Calculated properties

- MgRh₂Ga₄ (P4₂/mnm): DFT-r2SCAN cell length a 8.713 Å, cell parameter along the c axis 2.940 Å